Computed values

Task: estimate the r2SCAN with spin–orbit coupling result for Sr3S2Cl2 (space group C2/m).
Answer: SOC-corrected r2SCAN band gap 3.64 eV

Task: estimate the r2SCAN result for Pd2Au3In2 (space group C2/m).
Answer: magnitude of the In quadrupole coupling constant 75.9 MHz and highest nuclear quadrupole resonance frequency of indium 11.9 MHz

Q: What does r2SCAN give for 193Ir Mössbauer spectroscopy of IrPtSi2 (space group Pmc21)?
A: The isomer shift (IS) at the Ir site relative to Ir metal is -0.22 mm/s.

Q: What does r2SCAN give for ZrTi5Sn3 (space group P63/mcm)?
A: The partial DOS of Zr 4d states at E_F per eV and Zr atom is 0.085, the partial DOS of Ti 3d states at E_F per eV and Ti atom is 0.14, the partial DOS of Sn 5s states at E_F per eV and Sn atom is 0.002 and the partial DOS of Sn 5p states at E_F per eV and Sn atom is 0.014.

Q: What does r2SCAN+rVV10 give for Ba2CaPd3Bi4 (space group P-4m2)?
A: The single-crystal elastic constant C11 is 80.3 GPa, the single-crystal elastic constant C12 is 44.8 GPa, the single-crystal elastic constant C13 is 48.8 GPa, the single-crystal elastic constant C33 is 79.4 GPa, the single-crystal elastic constant C44 is 24.0 GPa and the single-crystal elastic constant C66 is 23.1 GPa.

Q: What does r2SCAN give for La3Ru4Ge4 (space group I-43m)?
A: The d_NN(Ru–Ge) is 2.41 Å and the d_NN(La–Ge) is 3.14 Å.

Q: What does r2SCAN+U give for Cs2PuI2Br4 (space group C2/m)?
A: The energy above the ground-state hull is 31 meV per atom and the volumetric mass density is 4.72 g/cm³.

Task: estimate the r2SCAN result for Ca3AgSn3 (space group C2/m).
Answer: occupation n_4d per Ag atom 9.8, occupied Ag 4d band center relative to the Fermi level -5.10 eV, occupation n_5s per Sn atom 1.6, occupied Sn 5s band center relative to the Fermi level -7.35 eV, occupation n_5p per Sn atom 3.7 and occupied Sn 5p band center relative to the Fermi level -2.07 eV